Calculated properties

r²SCAN+rVV10 predicts that trichloro(cyclopentadienyl)hafnium adsorbed on a full inhibitor layer of butanethiol (bound by BuSH + OH* → C4H9S* + H2O; 3.3 per nm²), less one molecule per cell, on amorphous HfO2 with 6.7 OH per nm² (1.19 nm² cell) (remark: one patch of a glass that a learned potential made) has a shortest distance from the molecule's Cl to the surface's Hf of 2.77 Å, a shortest distance from the molecule's Hf to the surface's O of 2.06 Å, a height of the precursor's Hf above the undisturbed layer's top heavy atom of -0.2 Å and a net Bader charge of the adsorbed molecule of -0.07 e.